* RuPt5 in Cmmm: DFT (PBEsol) E_f 0.0 eV/atom
* AgCuCl6 in P312: DFT (PBEsol) E_f -0.3 eV/atom
* Ti2CN in Pmmn: DFT-LDA E_f -1.6 eV/atom
* Lu2RuNi3 in R-3m: hybrid DFT (HSE06) E_f -0.3 eV/atom
* Hf2N2O in I4/mmm: DFT (r2SCAN) E_f -2.5 eV/atom
* VCuGa2 in P4/mmm: DFT (PBEsol) E_f -0.2 eV/atom
* Li4Hf2ZnIn5 in I4/mmm: optB86b-vdW (remark: doubtful: it includes the strain energy of another functional's geometry) E_f -0.2 eV/atom
* RuZn2Ga in P6_3/mmc: BLYP (remark: doubtful: it includes the strain energy of another functional's geometry) E_f -0.1 eV/atom